DFT results

IrO2 (P42/mnm), (100) surface, 4.5 Å film by SevenNet-l3i5 (machine-learned potential) → surface energy σ 1.55 J/m2